First-principles data

crystal	symmetry	case	functional	result
monoclinic Pt2Sn3 intermetallic	P2_1/m	under biaxial strain of +1.5% in the (010) plane	PBEsol	DOS near EF (about ±0.2 eV) 0.337 states/eV per atom; average in-plane normal stress (+ tensile, − compressive) 1.631 GPa
monoclinic NiAgCu2 intermetallic	P2/m	under biaxial strain of +2% in the (100) plane	LDA	DOS near EF (about ±0.2 eV) 0.495 states/eV per atom; ⟨vF⟩ 5.236 10⁵ m/s; strain energy per atom 9.325 meV/atom; average in-plane normal stress (+ tensile, − compressive) 5.830 GPa
hexagonal FePdS2 (iron palladium sulfide)	P-6m2	under an applied pressure of 8 GPa	PBEsol	DOS near EF (about ±0.2 eV) 0.834 states/eV per atom
Ti2ZrSiGe5	C2	-	optB88-vdW	DOS near EF (about ±0.2 eV) 0.472 states/eV per atom
tetragonal VRh intermetallic	P4/mmm	-1% strain applied along the [100] axis	PBEsol	DOS near EF (about ±0.2 eV) 1.072 states/eV per atom; ⟨vF⟩ 4.512 10⁵ m/s; strain energy per atom 1.447 meV/atom; σ (uniaxial, tension positive) -3.604 GPa
rhombohedral CaPdGaGe (calcium palladium gallium germanide)	R3m	-	PBEsol+SOC	DOS near EF (about ±0.2 eV) 0.438 states/eV per atom; ⟨vF⟩ 5.974 10⁵ m/s
Ti5Rh3	Im-3m	-	LDA+SOC	DOS near EF (about ±0.2 eV) 1.152 states/eV per atom
ZnNi3S4	P-43m	-	TASK	DOS near EF (about ±0.2 eV) 0.782 states/eV per atom
rhombohedral Ca2Ni3As (calcium nickel arsenide)	R-3m	shear strain of +3.6% between the [0001] and [11-20] directions	SCAN+rVV10	DOS near EF (about ±0.2 eV) 0.543 states/eV per atom
trigonal Cu2 Ge1 Sb2 Sr1	P-3m1	-	optB88-vdW	DOS near EF (about ±0.2 eV) 0.121 states/eV per atom
cubic PbSe (lead selenide)	Pm-3m	-	WC	DOS near EF (about ±0.2 eV) 0.491 states/eV per atom; ⟨vF⟩ 5.311 10⁵ m/s
C15 HfMo2	-	-	HISS	DOS near EF (about ±0.2 eV) 0.344 states/eV per atom
rhombohedral CrB3 (chromium boride)	R-3m	constrained to the VB3 lattice	PBEsol	DOS near EF (about ±0.2 eV) 0.391 states/eV per atom
tetragonal YbGa2Al2 intermetallic	I4/mmm	-	LDA	DOS near EF (about ±0.2 eV) 0.414 states/eV per atom
rhombohedral AlFeO3 (aluminum iron oxide)	R-3c	-	PBEsol	DOS near EF (about ±0.2 eV) 0.414 states/eV per atom; degree of spin polarisation around EF -99.44 %; largest local spin magnetic moment μ_spin 0.864 μB
monoclinic InAg2SnBi intermetallic	C2/m	-	r2SCAN+SOC	DOS near EF (about ±0.2 eV) 0.405 states/eV per atom
tetragonal LaNiGa5 intermetallic	P4/mmm	-	PBEsol+SOC	DOS near EF (about ±0.2 eV) 0.413 states/eV per atom
rhombohedral HfCuF6 (hafnium copper fluoride)	R-3	-	r²SCAN	DOS near EF (about ±0.2 eV) 0.595 states/eV per atom; degree of spin polarisation around EF -100 %; largest local spin magnetic moment μ_spin 0.812 μB
cubic RbHgBr3 (rubidium mercury bromide)	Pm-3m	-	TPSS	DOS near EF (about ±0.2 eV) 0.164 states/eV per atom
Mo2AlN	P63/mmc	-1% biaxial strain in the (11-20) plane	PBEsol	DOS near EF (about ±0.2 eV) 0.773 states/eV per atom; strain energy per atom 1.184 meV/atom; average in-plane normal stress (+ tensile, − compressive) -2.266 GPa
tetragonal Sc2FeGa4Sn2 intermetallic	I4/mmm	-	PBEsol	DOS near EF (about ±0.2 eV) 0.267 states/eV per atom; G_VRH 28.59 GPa; E_VRH 77.40 GPa; elastic tensor component C11 168.1 GPa; elastic tensor component C12 36.50 GPa; elastic tensor component C13 53.72 GPa
orthorhombic MoP2 (molybdenum phosphide)	Cmc2_1	under biaxial strain of +1.6% in the (001) plane	HSE06	DOS near EF (about ±0.2 eV) 0.129 states/eV per atom; strain energy per atom 9.564 meV/atom; average in-plane normal stress (+ tensile, − compressive) 6.451 GPa
antiperovskite Sc3InN	Pm-3m	+2.4% biaxial strain in the (111) plane	r²SCAN	DOS near EF (about ±0.2 eV) 0.505 states/eV per atom; average in-plane normal stress (+ tensile, − compressive) 5.724 GPa
cubic C1 O2	Fm-3m	-	TASK	DOS near EF (about ±0.2 eV) 0.592 states/eV per atom; ⟨vF⟩ 4.162 10⁵ m/s